Calculated properties

We ran PBE on the cesium gadolinium sulfide Cs₅GdS₄ (P4₂/nmc) and found that its volume is 44.5 Å³/atom. We ran r²SCAN on LuPt (Fm-3m) and found that its energy of formation is -1.17 eV/atom. In the lab, LuPt (Pnma) shows a formation enthalpy of -236.8 kJ/mol (298 K, high temperature calorimetry). We ran r²SCAN on CaNiSi₂O₆ (C2/c) and found that its density is 3.82 g/cm³, its energy above competing phases is -10 meV/atom and its cohesive energy is 6.10 eV/atom. When the silver iron tin sulfide Ag₂FeSnS₄ (I4̄2m) is calculated with HSE06, the net moment is 0.00 μB/atom. We ran HSE06 on Hf₃ZrOs₅Sn intermetallic (R3̄m) and found that its calculated least direct gap is 0.65 eV. When NiB (Pbca) is calculated with r²SCAN, the calculated band gap is 0.00 eV. Experimentally, NiB (Cmcm) has a band gap of 0 eV (metallic, no gap). When ordered W₀.₅Mo₀.₅F₃ (Fm3̄m) is calculated with r2SCAN+U, the calculated band gap is 3.69 eV. When Pd3Cu3Al2 (Pn-3m) is calculated with r²SCAN, the density is 8.80 g/cm³, the energy above competing phases is 39 meV/atom, the cohesive energy is 4.40 eV/atom and the states at Fermi level is 0.28 per eV per atom.